Calculated properties

trigonal NiCuAl4 [P-3m1], (10-10) surface plane, 7.3 Å thick layer by DFT (r2SCAN) -> average distance from each atom to its closest neighbor 2.427 Å, height difference between the highest and lowest nuclei in the film 6.885 Å, smallest interatomic separation 2.363 Å
hexagonal BeHfSi [P6_3/mmc], (11-20) surface plane, 5.5 Å thick layer by DFT (r2SCAN) -> average distance from each atom to its closest neighbor 2.340 Å, height difference between the highest and lowest nuclei in the film 3.933 Å, smallest interatomic separation 2.143 Å
tetragonal Nb2MoGa2 [P4/mbm], (100) surface plane, 6.7 Å thick layer by DFT (r2SCAN) -> average distance from each atom to its closest neighbor 2.601 Å, height difference between the highest and lowest nuclei in the film 5.708 Å, smallest interatomic separation 2.564 Å
trigonal SrSbAsO6 [P312], (11-20) surface plane, 10.2 Å thick layer by hybrid DFT (HSE06) -> average distance from each atom to its closest neighbor 1.893 Å, height difference between the highest and lowest nuclei in the film 9.754 Å, smallest interatomic separation 1.645 Å
rhombohedral InGa4N2As3 [R3m], (11-20) surface plane, 7.4 Å thick layer by DFT (r2SCAN) -> average distance from each atom to its closest neighbor 2.170 Å, height difference between the highest and lowest nuclei in the film 7.625 Å, smallest interatomic separation 1.844 Å
monoclinic Nb2Te3 [C2/m], (100) surface plane, 18.6 Å thick layer by DFT (PBEsol) -> average distance from each atom to its closest neighbor 2.764 Å, height difference between the highest and lowest nuclei in the film 16.46 Å, smallest interatomic separation 2.688 Å
Mg4AgGa5 [P4/mmm], (110) surface, 8.5 Å film by DFT (r2SCAN) -> average distance from each atom to its closest neighbor 2.852 Å, height difference between the highest and lowest nuclei in the film 6.840 Å, smallest interatomic separation 2.794 Å
tetragonal CaCo2BP [I4mm], (100) surface plane, 7.2 Å thick layer by DFT (PBEsol) -> average distance from each atom to its closest neighbor 2.160 Å, height difference between the highest and lowest nuclei in the film 5.706 Å, smallest interatomic separation 1.897 Å
tetragonal Nb4VGa3 [I4/mcm], (101) surface plane, 11.1 Å thick layer by DFT (r2SCAN) -> average distance from each atom to its closest neighbor 2.607 Å, height difference between the highest and lowest nuclei in the film 9.932 Å, smallest interatomic separation 2.326 Å
Nb5Ir4Pd [P4/mmm], (101) surface, 5.6 Å film by DFT (r2SCAN) -> average distance from each atom to its closest neighbor 2.646 Å, height difference between the highest and lowest nuclei in the film 5.124 Å, smallest interatomic separation 2.618 Å
tetragonal Li2RaSiS4 [I-42m], (100) surface plane, 16.5 Å thick layer by DFT (r2SCAN) -> average distance from each atom to its closest neighbor 2.358 Å, height difference between the highest and lowest nuclei in the film 15.83 Å, smallest interatomic separation 2.104 Å
monoclinic TaMo3 [C2/m], (100) surface plane, 6.3 Å thick layer by DFT (r2SCAN) -> average distance from each atom to its closest neighbor 2.529 Å, height difference between the highest and lowest nuclei in the film 4.676 Å, smallest interatomic separation 2.427 Å
monoclinic VTe2, 2D slab, 2 layers thick by rVV10 (remark: doubtful) -> average distance from each atom to its closest neighbor 2.667 Å, thickness excluding van der Waals radii 10.45 Å, mean interlayer d-spacing 6.665 Å
ZrNiGe half-Heusler, (110) surface plane, 10.3 Å thick layer by DFT (r2SCAN) -> average distance from each atom to its closest neighbor 2.461 Å, height difference between the highest and lowest nuclei in the film 8.277 Å, smallest interatomic separation 2.408 Å
Ta5Mo2 [I4/mmm], (001) surface, 11.4 Å film by DFT (r2SCAN) -> average distance from each atom to its closest neighbor 2.788 Å, height difference between the highest and lowest nuclei in the film 9.623 Å, smallest interatomic separation 2.775 Å
tetragonal NbFeNi2 [I4/mmm], (100) surface plane, 9.0 Å thick layer by DFT (PBEsol) -> average distance from each atom to its closest neighbor 2.468 Å, height difference between the highest and lowest nuclei in the film 7.286 Å, smallest interatomic separation 2.383 Å
triclinic Sn2HgBi2 [P-1], (001) surface plane, 17.2 Å thick layer by DFT (PBEsol) -> average distance from each atom to its closest neighbor 2.974 Å, height difference between the highest and lowest nuclei in the film 16.19 Å, smallest interatomic separation 2.873 Å
rhombohedral HfZrSnS6 [R3], 2D slab, number of layers: 1 by HSE06+D3 -> average distance from each atom to its closest neighbor 2.549 Å, thickness excluding van der Waals radii 2.897 Å, lattice parameter a 6.326 Å
NiCuZnAl [F-43m], (110) surface, 8.2 Å film by DFT (r2SCAN) -> average distance from each atom to its closest neighbor 2.458 Å, height difference between the highest and lowest nuclei in the film 6.314 Å, smallest interatomic separation 2.408 Å
tetragonal La2Ni2In [P4/mbm], (100) surface plane, 7.5 Å thick layer by DFT (r2SCAN) -> average distance from each atom to its closest neighbor 2.591 Å, height difference between the highest and lowest nuclei in the film 6.587 Å, smallest interatomic separation 2.443 Å
trigonal HfTi2MoN4 [P-3m1], (11-20) surface plane, 7.3 Å thick layer by DFT (r2SCAN) -> average distance from each atom to its closest neighbor 2.062 Å, height difference between the highest and lowest nuclei in the film 6.506 Å, smallest interatomic separation 1.995 Å
monoclinic Ti3Se4 [C2/m], (010) surface plane, 3.5 Å thick layer by DFT (r2SCAN) -> average distance from each atom to its closest neighbor 2.497 Å, height difference between the highest and lowest nuclei in the film 2.500 Å, smallest interatomic separation 2.496 Å
CuAl2AsSe2 [I-4m2], (100) surface, 9.9 Å film by DFT (r2SCAN) -> average distance from each atom to its closest neighbor 2.394 Å, height difference between the highest and lowest nuclei in the film 8.697 Å, smallest interatomic separation 2.318 Å
tetragonal CaPd2Zn2 [I4/mmm], (100) surface plane, 4.1 Å thick layer by DFT (r2SCAN) -> average distance from each atom to its closest neighbor 2.606 Å, height difference between the highest and lowest nuclei in the film 2.697 Å, smallest interatomic separation 2.483 Å